Calculated properties

| Formula | Symmetry | Case | Method | Γ_4ph/Γ_total of heat-carrying phonons at 300 K (r2SCAN, BTE) [%] | Phonon MFP at 50% of cumulative κL at 300 K from the Boltzmann transport equation with r2SCAN [nm] |
|---|---|---|---|---|---|
| Pa2HfSiN2 | No. 141 | temperature: 300 | r2SCAN | 9.2 | 104.2 |